Formula, Symmetry, Case, Method, Remark, Result
AlIr2NbCa (100), I-4m2, 8.3 Å film, SG4, -, computed band gap 0.00 eV
Ru2NbTi, P4/mmm, -, r2SCAN+SOC, -, average DOS within approximately ±0.4 eV of the Fermi level 0.754 states/eV per atom
Cd2SnSiAs4, I-42m, -, HSE12s, -, average DOS within approximately ±0.4 eV of the Fermi level 0.066 states/eV per atom
Zn2Cu2Ca3P4, P-3m1, "neutral V_P (3-fold site), 33-atom cell", HSE06, doubtful, computed max. energy gap near EF 0.880 eV
CaBa3Se4, Cmmm, "Sb_Se (next to 5 Ba and 1 Ca), 1 in 16", r²SCAN, -, lattice constant a 9.258 Å; unit-cell edge length b 13.02 Å; lattice constant c 4.592 Å; average of the 6 shortest interatomic distances from the doping site 3.365 Å; relative change in volume per atom 1.488 %
MgCdCu3Si, P63mc, -, LAK, -, computed band gap 0.00 eV
Sc2MnNiO6, P21/c, "(010) surface, 8.0 Å film", PBEsol, not the ground state, IP 5.15 eV
Sn2Ti6ZrSi2, R3m, -, HSE06, doubtful: it includes the strain energy of another functional's geometry, ΔHf -0.51 eV per atom
GaMnGe, P4/nmm, "Ni_Ge, 1 in 8", r²SCAN, -, average DOS within approximately ±0.4 eV of the Fermi level 0.425 states/eV per atom; spin polarization P close to the Fermi level -18.04 %; total magnetic moment per cell 26.36 μ_B; maximum local spin moment 3.505 μ_B
Ga3HgAgBa, P6_3/mmc, -, PBEsol, -, atomic volume 21.9 Å³/atom
Ag3Cu, -, "(0001) film, about 9 Å thick, with Zn for the outermost Ag", r²SCAN, -, average DOS within approximately ±0.2 eV of the Fermi level 0.369 states/eV per atom
Nb2Ir2GaBi, I-42d, -, LDA, doubtful: it includes the strain energy of another functional's geometry, ΔHf -0.36 eV per atom
Ge4Se5O3, P1, -, HSE06, -, ΔHf -0.72 eV per atom
WYN3 (010), Ama2, 7.2 Å film, r²SCAN, -, γ_surf 1.09 J m-2
Ga2AgPt, Pmc2_1, -, PBEsol, -, atomic volume 16.4 Å³/atom
Hg4STe3, P-4m2, "Sb_Te (site 2 of 2), 16.7% Sb", r²SCAN, -, lattice constant a 4.493 Å; lattice constant c 13.01 Å; average of the 4 shortest interatomic distances from the doping site 2.739 Å; relative change in volume per atom -0.651 %